{"compound": "reaction Ru(PhEt)(chd)* + O* → Ru(cyclo[C(CHCH3)CHCHCHCHCH])(chd)* + OH* on Ru(0001) precovered with 5.0 O per nm²", "system": "1.59 nm² cell, PhEt: ethylbenzene, chd: 1,3-cyclohexadiene", "method": "RPBE//rev-vdW-DF2", "remark": "the clean surface's cell may differ in width", "ΔE_TS relative to the clean surface (gas-phase reference for both) [eV]": 0.70}
{"compound": "reaction Mo(C6H6)2* + O* → Mo(cyclo[CCHCHCHCHCH])(C6H6)* + OH* on Mo(110) precovered with 9.1 O per nm²", "system": "1.75 nm² cell", "method": "RPBE//rev-vdW-DF2", "remark": "the barrier may be far too high, as the path may not begin at the reactant's lowest pose; the clean surface's cell may differ in width", "ΔE_TS relative to the clean surface (gas-phase reference for both) [eV]": 1.28}